Simulation summary

Crystal & System & Functional & Zero-point energy [eV] \\
\hline
gaseous Si2H5(NiPr2)⁺ & doublet, cation of: (diisopropylamino)disilane & ωB97X-D3(BJ) & 6.518 \\